First-principles data

PBEsol predicts that LiAgHgSiS4 in Pc has a mean S-site bond distance (CN = 4) of 2.407 Å.